Calculated properties

| crystal | case | method | average B–C bond length over 2 bonds to the defect B [angstrom] |
|---|---|---|---|
| 4H-carborundum | scandium–boron complex (Sc_Si–B_Si), 4H polytype, charge 0, C1 symmetry | HSE06 at r2SCAN's lattice | 1.648 |